Cu2NiRh (Pmm2) was studied in hybrid DFT (HSE06), where its density of states N(E) averaged over approximately EF ± 0.4 eV equals 0.355 states/eV per atom, its spin polarization near EF equals -25.59 % and its maximum local spin moment equals 1.090 μ_B.
Within DFT (r2SCAN), Ba3Lu2O7 (I4/mmm) (at 6 GPa) is found to have a density of states N(E) averaged over approximately EF ± 0.4 eV of 0.735 states/eV per atom.
Within r2SCAN+SOC, ordered NiSn1.25Ge0.75 (P-43m) (+1.6% strain applied along the [001] axis) (remark: doubtful) is found to have a density of states N(E) averaged over approximately EF ± 0.4 eV of 0.346 states/eV per atom.
Within vdW-DF-cx, CV2 (P-3m1) is found to have a density of states N(E) averaged over approximately EF ± 0.4 eV of 0.601 states/eV per atom.
NbSrO2 (C2/m) (at the lattice parameters of SrVO2) was studied in vdW-DF-C09, where its density of states N(E) averaged over approximately EF ± 0.4 eV equals 0.496 states/eV per atom.
Within AM05, WSiO4 (I4_1md) (at the lattice parameters of RuWO4) is found to have a density of states N(E) averaged over approximately EF ± 0.4 eV of 0.604 states/eV per atom.
Within DFT (r2SCAN), Rh2RuCuTa8 (I4/mmm) (at the lattice parameters of Zr8CuRuRh2) is found to have a density of states N(E) averaged over approximately EF ± 0.4 eV of 1.058 states/eV per atom.
Within r2SCAN+SOC, Mg3ZrTi2Pd6 (Immm) is found to have a density of states N(E) averaged over approximately EF ± 0.4 eV of 0.723 states/eV per atom.
Within hybrid DFT (HSE06), NiAl (Cmmm) is found to have a density of states N(E) averaged over approximately EF ± 0.4 eV of 0.275 states/eV per atom and a frequency of the highest optical mode at Γ in the computed cell of 401.0 cm^-1.
Within DFT (r2SCAN), GaCu2Ni3 (P2/m) is found to have a density of states N(E) averaged over approximately EF ± 0.4 eV of 0.659 states/eV per atom.
Ni5V (P-1) was studied in DFT (r2SCAN), where its density of states N(E) averaged over approximately EF ± 0.4 eV equals 1.068 states/eV per atom.
Al5B2P2Sb5 (R3m) (at the lattice parameters of Al5B2P2As5) was studied in DFT-LDA, where its density of states N(E) averaged over approximately EF ± 0.4 eV equals 0.126 states/eV per atom.
Within HISS, Ba2Zn2SiPb (Amm2) is found to have a density of states N(E) averaged over approximately EF ± 0.4 eV of 0.243 states/eV per atom.
TaSi7C2Ge6 (Imm2) was studied in DFT (PBEsol), where its density of states N(E) averaged over approximately EF ± 0.4 eV equals 0.250 states/eV per atom.
Hf3ZrGe4Sb4 (I4mm) (at 2 GPa) was studied in HISS, where its density of states N(E) averaged over approximately EF ± 0.4 eV equals 0.257 states/eV per atom.
Cu3Ga (Pm-3m) was studied in PBEsol+D3(BJ), where its density of states N(E) averaged over approximately EF ± 0.4 eV equals 0.297 states/eV per atom.
Within HISS, PtRhTi2 (P4/mmm) is found to have a density of states N(E) averaged over approximately EF ± 0.4 eV of 0.611 states/eV per atom and a frequency of the highest optical mode at Γ in the computed cell of 325.9 cm^-1.
Within optB88-vdW, AgLiRuSc3 (I4/mmm) is found to have a density of states N(E) averaged over approximately EF ± 0.4 eV of 0.829 states/eV per atom.
AlB3PNAs2 (Cm) was studied in DFT (PBEsol), where its density of states N(E) averaged over approximately EF ± 0.4 eV equals 0.096 states/eV per atom, its Voigt–Reuss–Hill shear modulus equals 93.31 GPa, its modulus of elasticity (Hill average) equals 229.6 GPa, its frequency of the highest optical mode at Γ in the computed cell equals 745.3 cm^-1, its VRH Poisson's ratio equals 0.231 and its theoretical Vickers hardness (Hv, empirical model) equals 14.09 GPa.
NiPd3In4 (Im-3m) was studied in DFT (PBEsol), where its density of states N(E) averaged over approximately EF ± 0.4 eV equals 0.389 states/eV per atom, its frequency of the highest optical mode at Γ in the computed cell equals 190.0 cm^-1 and its alloy formation enthalpy from the Pm-3m parent compounds PdIn and NiIn equals 19.07 meV/atom.
Within DFT-LDA, NiPtTe4 (P2/m) is found to have a density of states N(E) averaged over approximately EF ± 0.4 eV of 0.498 states/eV per atom.
Within DFT (PBEsol), HfZrVN3 (P-6m2) is found to have a density of states N(E) averaged over approximately EF ± 0.4 eV of 0.518 states/eV per atom, a Voigt–Reuss–Hill shear modulus of 137.1 GPa, a modulus of elasticity (Hill average) of 353.5 GPa, a second-order elastic constant C11 of 487.1 GPa, a second-order elastic constant C12 of 156.8 GPa and a second-order elastic constant C13 of 170.8 GPa.
Pt8B3C (P4/mmm) was studied in DFT (PBEsol), where its density of states N(E) averaged over approximately EF ± 0.4 eV equals 0.325 states/eV per atom.
Within LAK, Sn (Fm-3m) (remark: doubtful) is found to have a density of states N(E) averaged over approximately EF ± 0.4 eV of 0.472 states/eV per atom.
ZrVB4 (P6/mmm) (1 + 1 superlattice) was studied in rev-vdW-DF2, where its density of states N(E) averaged over approximately EF ± 0.4 eV equals 0.333 states/eV per atom.
AgInS2 (Pmn21) was studied in DFT (r2SCAN), where its density of states N(E) averaged over approximately EF ± 0.4 eV equals 0.057 states/eV per atom.
Within DFT-LDA, SrTaP2O8 (C2/m) (+2% biaxial strain in the (001) plane, other dimensions held) is found to have a density of states N(E) averaged over approximately EF ± 0.4 eV of 0.433 states/eV per atom.
SnCrCd (P4/nmm) was studied in hybrid DFT (HSE06), where its density of states N(E) averaged over approximately EF ± 0.4 eV equals 0.372 states/eV per atom and its maximum local spin moment equals 4.046 μ_B.
Within vdW-DF-C09, ordered Ba2Zn0.5Cd0.5 (Cmmm) (remark: doubtful: it relaxed to a cell whose proportions differ from the given one's by over 8%) is found to have a density of states N(E) averaged over approximately EF ± 0.4 eV of 0.884 states/eV per atom.
Within DFT (r2SCAN), RuFe3Sc4 (Im-3m) is found to have a density of states N(E) averaged over approximately EF ± 0.4 eV of 1.167 states/eV per atom, a spin polarization near EF of -55.13 % and a maximum local spin moment of 2.710 μ_B.
D0c AlPt3 was studied in DFT-LDA, where its density of states N(E) averaged over approximately EF ± 0.4 eV equals 0.487 states/eV per atom.
Within r2SCAN-L, ordered AgSe0.25S0.75 (Pm) is found to have a density of states N(E) averaged over approximately EF ± 0.4 eV of 0.403 states/eV per atom.